Calculated properties

Crystal	System	Method	Remark	Result
CNC(CH2)NC(a) → CH2CNC(a) + CN(a) on Ru(0001) precovered with 7.9 × 10¹⁴ CH/cm²	simulation cell of 1.02 nm² in the surface plane	harmonic transition-state theory on RPBE//rev-vdW-DF2	the layer rearranges into a lower form than its reference; the layer has a lower arrangement that the search missed; counts from the reactant's rearranged layer	log₁₀ of the forward rate constant k<sub>f</sub> (s⁻¹) at 200 °C 1.2; log₁₀ of the forward rate constant k<sub>f</sub> (s⁻¹) at 300 °C 3.4; log₁₀ of the forward rate constant k<sub>f</sub> (s⁻¹) at 400 °C 5.0; log10 k<sub>b</sub> (s⁻¹ per site, unit coverages) at 300 °C 2.3
MoCl<sub>4</sub>* → MoCl<sub>3</sub>* + Cl* on Mo(110) with 5.3 × 10¹⁴ Cl atoms/cm² present beforehand	1.12 nm² cell	harmonic transition-state theory on rev-vdW-DF2	this method missed its lab check on clean surfaces' barriers; the layer rearranges into a higher form than its reference, and a lower one may exist; it may split as it lands; may be too fast, as any rise to the separated fragments isn't counted; further bonds break past the saddle	log₁₀ of the forward rate constant k<sub>f</sub> (s⁻¹) at 200 °C 6.2; log₁₀ of the forward rate constant k<sub>f</sub> (s⁻¹) at 300 °C 7.4; log₁₀ of the forward rate constant k<sub>f</sub> (s⁻¹) at 400 °C 8.2